Calculated properties

| Crystal | Space group | Theory | Remark | E_form [eV per atom] | measured |
|---|---|---|---|---|---|
| Ge5SSe4 | C2/m, #12 | PET-MAD-S 1.6 (machine-learned potential) | - | -0.14 | - |
| intermetallic TiNi5 | Cmmm, #65 | PBEsol | - | -0.32 | - |
| MgAg2SiTe4 | I-4, #82 | AM05 | - | -0.24 | - |
| intermetallic AuAg2Zn | I-4m2, #119 | r2SCAN | - | -0.09 | - |
| vanadyl molybdate (VMoO5) | P4/n, #85 | r²SCAN+D3(BJ) | - | -2.31 | - |
| intermetallic WNbRuNi | Pmmm, #47 | HSE06 | - | -0.05 | - |
| intermetallic KGaSn | P6_3/mmc, #194 | r²SCAN+D3(BJ) | - | -0.28 | - |
| Hg4Se3Te | R3m, #160 | r²SCAN+SOC | - | -0.26 | - |
| LaAuZnSb2 | P3m1 | PET-OMat-S (machine-learned potential) | - | -0.58 | - |
| Ga4AlN3Sb2 | R3m, #160 | LDA | - | -0.52 | - |
| Ca3La2 | R-3m | SOGGA | - | 0.03 | - |
| ScSn3C3N | Pm, #6 | SevenNet-0 (machine-learned potential) | - | 0.26 | - |
| hafnium monosilicide (HfSi) | Fm-3m, #225 | HSE06 | doubtful: it includes the strain energy of another functional's geometry | -0.62 | HfSi (Pnma): formation enthalpy -142 kJ/mol (298 K) |
| Mg2Ge2PBi3 | C2, #5 | r2SCAN | - | -0.05 | - |
| AlB4N4P | R3m, #160 | rVV10 | doubtful: it includes the strain energy of another functional's geometry | -0.69 | - |
| SrAuGe3 (strontium gold germanide) | I4mm, #107 | LDA | - | -0.49 | - |
| MnFeB2 (manganese iron boride) | Imm2, #44 | RPA@r²SCAN | doubtful: it includes the strain energy of another functional's geometry | -0.14 | - |
| InAl4P2Sb3 | R3m, #160 | r2SCAN | - | -0.32 | - |
| Cd4HgTe5 (cadmium mercury telluride) | I-4, #82 | r2SCAN | - | -0.49 | - |
| Mg2Sb2S4BrCl | Cm, #8 | PBEsol | - | -1.00 | - |
| AgBSiO4 | I-4, #82 | MACE-MPA-0 (machine-learned potential) | - | -2.18 | - |
| magnesium boronitride (Mg3BN3) | P4/mmm, #123 | rev-vdW-DF2 | doubtful: it includes the strain energy of another functional's geometry | -0.95 | - |
| CaSnS2 (calcium tin sulfide) | P4/nmm, #129 | PBEsol | - | -1.33 | - |
| intermetallic CaMg2Ag3 | P4/mmm, #123 | MACE-MPA-0 (machine-learned potential) | - | -0.26 | - |